First-principles data

We ran GGA-PBEsol on aluminum atoms randomly occupying silicon lattice sites in titanium disilicide in Fddd (6.2 defects per 100 lattice sites, i.e. 9% of the Si sublattice) and found that its typical Al–Al nearest-neighbor distance is 3.13 Å, its typical distance d(Al–Ti) to the closest Ti atom is 2.60 Å, its typical distance d(Al–Si) to the closest Si atom is 2.56 Å, its typical Ti–Ti nearest-neighbor distance is 3.14 Å, its typical distance d(Ti–Si) to the closest Si atom is 2.53 Å and its typical Si–Si nearest-neighbor distance is 2.52 Å.